DFT results

Crystal & Case & Theory & Remark & Result \\
\hline
Cl-terminated Si(100)-(2×1) (one Cl per dimer atom) & one impact of a neutral 35 eV Ar atom, incident along the normal, on a line that passes 1.91 Å from Si 1.2 Å below the top and 0.14 Å from Si 2.5 Å below the top, slab at 0 K, depths below the host's highest atom, negative above it & r2SCAN molecular dynamics & one trajectory, not a mean & slab kinetic energy at 31.4 fs 0.26 eV; slab kinetic energy at 36.5 fs 0.33 eV; slab kinetic energy at 48.7 fs 9.11 eV; slab kinetic energy at 89.1 fs 17.03 eV; slab kinetic energy at 254.7 fs 5.05 eV; slab kinetic energy at 380.7 fs 3.43 eV \\
bare Pt(111) & one impact of a neutral 6.8 eV Xe atom, incident at 30° from the normal, on a line that passes 0.85 Å from Pt at the top and 1.93 Å from Pt at the top, slab at 0 K, depths below the host's highest atom, negative above it & r2SCAN molecular dynamics & one trajectory, not a mean & slab kinetic energy at 160.5 fs 1.95 eV; slab kinetic energy at 196.5 fs 1.77 eV; slab kinetic energy at 232.5 fs 1.21 eV; slab kinetic energy at 268.5 fs 1.30 eV; slab kinetic energy at 304.5 fs 1.63 eV; slab kinetic energy at 346.5 fs 2.11 eV \\
clean W(100) & one impact of a neutral 8 eV He atom, target at 0 K, bombarded at normal incidence, line of incidence 0.42 Å from W in the surface plane and 1.76 Å from W 1.5 Å beneath it, depth zero at the highest host atom, negative on the vacuum side & r2SCAN molecular dynamics & one trajectory, not a mean & slab kinetic energy at 0.7 fs 0.00 eV; slab kinetic energy at 4 fs 0.00 eV; slab kinetic energy at 7.3 fs 0.00 eV; slab kinetic energy at 10.7 fs 0.00 eV; slab kinetic energy at 13.7 fs 0.10 eV; slab kinetic energy at 16.4 fs 0.42 eV \\